Pt at the Σ5 (310)[001] symmetric tilt grain boundary in bcc Mo, most stable interstitial site, one solute atom per 0.78 nm² | r²SCAN (remark: this method missed its lab check) | E_seg relative to a substitutional site in bulk Mo (negative if bound) 0.83 eV